DFT results

Task: estimate the r2SCAN meta-GGA result for Cu3VSe3S in R3m.
Answer: mass density 5.011 g/cm³, ⟨dNN⟩ 2.282 Å, unit cell dimension a 7.751 Å, length of lattice vector c 9.755 Å, average distance between Se and its 4 nearest neighbours 2.389 Å and average distance between S and its 4 nearest neighbours 2.253 Å